Calculated properties

According to r²SCAN+rVV10, WN(10-10) grown on MoB(001) has an ideal work of separation of 1.68 J/m2, a shortest nearest-neighbor distance across the interface of 1.53 Å and a contact potential difference Φ(film) − Φ(substrate) of 0.36 eV.
According to r²SCAN with HSE06 band edges, AuGa2 on 6H-SiC(0001) (remark: this method failed its lab check) has an n-type Schottky barrier height of 1.05 eV and a p-type Schottky barrier height of 1.86 eV.
According to r²SCAN+rVV10 with HSE06 band edges, the HfH<sub>2</sub>(101)/cubic C(100) interface (remark: this method failed a lab check: a barrier's change between two metals on one substrate) has an n-type Schottky barrier height of 4.54 eV and a p-type Schottky barrier height of 0.77 eV.
According to r²SCAN+rVV10, the Ag(111)/LaOCl(001) (matlockite type) interface has an equilibrium interfacial distance d<sub>0</sub> of 2.96 Å.
At the r²SCAN with HSE06 band edges level, Ru/N-terminated diamond(001) (remark: this method failed its lab check) shows an n-type Schottky barrier height of 2.83 eV and a p-type Schottky barrier height of 2.47 eV.
At the dielectric-dependent PBE0 level, amorphous Y0.6Er0.4O1.5 on 4H-SiC (remark: a learned potential made the glass; 4f levels left out) shows a computed band-gap energy of the gate insulator of 5.606 eV.
At the HSE06+SOC level, the GaAsP (P content 75%)–AlAsP (P content 87.5%) heterointerface, coherently strained to (001)-oriented AlAs<sub>0.0625</sub>P<sub>0.9375</sub> shows a barrier height for electrons going from the first layer to the second layer of -0.601 eV, a barrier height for holes going from the first layer to the second layer of 0.678 eV, a computed band gap of the first layer of 2.073 eV and a computed band gap of the second layer of 2.150 eV.
At the r²SCAN+rVV10 with HSE06 band edges level, P-3m1 HfSe2(0001) on Pnma SrCO3(100) shows a barrier height for holes going from the film to the substrate of 1.25 eV and a barrier height for electrons going from the substrate to the film of -4.15 eV.
According to DFT-r2SCAN, cobalt substitution for nickel at the type B interface between NiSi<sub>2</sub>(111) and Si(111) (0.49×10¹⁴ per cm²) (remark: an idealized interface; this method failed its lab check) has an E(solute at interface) − E(solute in bulk NiSi<sub>2</sub>) of 0.73 eV.
According to r²SCAN+rVV10, AlGaN<sub>2</sub>(100) [wurtzite (11-20)] grown on La<sub>2</sub>Si<sub>2</sub>O<sub>7</sub>(011) has an ideal work of separation of 1.53 J/m2, a shortest nearest-neighbor distance across the interface of 1.87 Å and an interface dipole of 3.10 eV.
At the DFT-r2SCAN level, a crystalline AlTa/a-ZrO<sub>2</sub> gate stack, with 2 O/nm² at the interface (remark: a learned potential made the glass) shows a work function of the separated electrode of 4.503 eV and a rigid work of separation of 3.334 J/m2.
According to r²SCAN+rVV10, HfMo<sub>2</sub>(111) grown on Mg<sub>2</sub>Ge(111) (remark: this method failed a lab check: work of separation) has an ideal work of separation of 2.56 J/m2.
According to DFT-HSE06, Se_Si at the NiSi(100)/Si(111) interface (1.3×10¹⁴ per cm²) (remark: an idealized interface; the same calculation in r2SCAN failed its lab check) has a dopant-induced shift of the electron Schottky barrier of -0.05 eV.
According to a dielectric-dependent hybrid+SOC, the KTa<sub>0.25</sub>Nb<sub>0.75</sub>O<sub>3</sub>–LaGaO<sub>3</sub> heterointerface, coherently strained to (001)-oriented SrTiO<sub>3</sub> has a barrier height for holes going from the first layer to the second layer of 0.048 eV, a computed band gap of the first layer of 3.118 eV and a computed band gap of the second layer of 5.777 eV.
At the r²SCAN+rVV10 with HSE06 band edges level, the Mn<sub>2</sub>Au(110)/KDyS<sub>2</sub>(0001) interface (remark: this method failed a lab check: a barrier's change between two metals on one substrate; 4f levels left out) shows an n-type Schottky barrier height of 2.90 eV and a p-type Schottky barrier height of 0.26 eV.
At the a dielectric-dependent hybrid+SOC level, the NaTa<sub>0.5</sub>Nb<sub>0.5</sub>O<sub>3</sub>–KTaO<sub>3</sub> heterointerface, coherently strained to (001)-oriented CaHfO<sub>3</sub> (remark: this method failed a lab check: barrier for electrons) shows a barrier height for electrons going from the first layer to the second layer of 0.081 eV.
According to r²SCAN+rVV10, Mo<sub>3</sub>Te<sub>4</sub>(11-20) grown on SnS<sub>2</sub>(0001) has a shortest nearest-neighbor distance across the interface of 3.39 Å and an interface dipole of -0.16 eV.
According to r²SCAN+rVV10, the Cd(0001)/Al<sub>2</sub>O<sub>3</sub>(01−12) (corundum structure) interface has an equilibrium interfacial distance d<sub>0</sub> of 2.67 Å.
According to r²SCAN+rVV10 with HSE06 band edges, Pm-3m HoMg(110) on Pmc21 AlInN2(100) [wurtzite (11-20)] (remark: this method failed a lab check: a barrier's change between two metals on one substrate; 4f levels left out) has an n-type Schottky barrier height of 0.19 eV and a p-type Schottky barrier height of 2.32 eV.
At the r²SCAN+rVV10 level, Nb(110) grown on PdSe<sub>2</sub>(001) shows a shortest nearest-neighbor distance across the interface of 2.56 Å and an interface dipole of -0.16 eV.
According to r²SCAN+rVV10, SiGe(110) with a Ga<sub>2</sub>AsP(112) [zincblende (110)] overlayer, coincidence cell 2 (remark: not checked against measurements) has a barrier height for holes going from the film to the substrate of -0.48 eV and a barrier height for electrons going from the substrate to the film of 0.23 eV.
According to r²SCAN+rVV10 with HSE06 band edges, the SrPd<sub>5</sub>(10-10)/InGaP<sub>2</sub>(001) [zincblende (100)] interface (remark: this method failed a lab check: a barrier's change between two metals on one substrate) has an n-type Schottky barrier height of 1.00 eV and a p-type Schottky barrier height of 0.78 eV.
At the r²SCAN+rVV10 with HSE06 band edges level, a Re(10-10) contact to TiS<sub>3</sub> monolayer (remark: the sheet didn't stay whole; this method failed a lab check: a barrier's change between two contacts, against spectra) shows an n-type Schottky barrier height of 0.009 eV and a p-type Schottky barrier height of 1.106 eV.
According to r²SCAN+rVV10, LaCuOS(102) grown on BeTe(110) has an ideal work of separation of 1.04 J/m2, a shortest nearest-neighbor distance across the interface of 1.54 Å and an interface dipole of -1.16 eV.